First-principles data

| Compound | Symmetry | System | Method | E_sol(Br_C) [eV] | E_sol(Br_C) at the solubility limit [eV] | Br_C defect relaxation volume ΔV_rel [Å^3] |
|---|---|---|---|---|---|---|
| Nb4AlC2 | Cmcm | dilute Br solute | r²SCAN | 3.32 | 4.78 | 15.6 |
| Zr4AlC3 | P6_3/mmc | dilute Br dopant | r²SCAN | 1.24 | 3.50 | 11.2 |
| Ta3C | R-3m | dilute Br dopant | r²SCAN | 4.55 | 6.04 | 14.3 |
| TaV2C | Cmcm | dilute Br dopant | r²SCAN | 2.66 | 4.58 | 12.3 |